According to r2SCAN + SOC, FeCo₂ (C2/m, monoclinic) has an orbital magnetic moment of iron with spins along the b axis of 0.052 μB and an orbital magnetic moment of iron with spins along [1 0 0.07] of 0.051 μB.
According to r2SCAN + SOC, NbMnB₄ (P6/mmm, hexagonal) has an orbital moment per Mn atom (M ∥ c) of 0.013 μB and an orbital moment per Mn atom (M ∥ a) of 0.001 μB.
According to r2SCAN + SOC, spinel Lu₂MnSe₄ has a μ_orb of Mn (spins ∥ [110]) of 0.010 μB and a μ_orb of Mn (spins ∥ [1 −1 0]) of 0.010 μB.
According to r2SCAN + SOC, Cs₂TcI₅Cl (I4mm, tetragonal) has an orbital moment per Tc atom (M ∥ c) of 0.111 μB and a μ_orb of Tc (spins ∥ [110]) of 0.064 μB.